Computed values

Compound; Symmetry; Functional; Cell parameter a [Å]; c-axis length [Å]; Calculated density [g cm⁻³]; Mean distance to the closest neighbouring atom [Å]; Mean Cs–neighbor distance (16 nearest neighbors) [Å]
CsIrS2; R3m; HSE06; 3.734; 22.16; 7.248; 2.643; 3.693